First-principles data

With TASK on r²SCAN+rVV10 geometries, we obtain for a shorted capacitor of polar (Pca21) Hf0.5Zr0.5O2 (001) on Ti-ended TiN(111) and under Au(111) (8 cation planes thick, ordered alloy, rock-salt TiN and fcc Au strained to fit the film, abrupt single-domain model, polarization counted from cubic fluorite, polarized toward the top interface) (remark: not checked against measurements; an electrode reconstructed) an internal electric field along the film normal (positive along the polarization) of 13.8 MV/cm.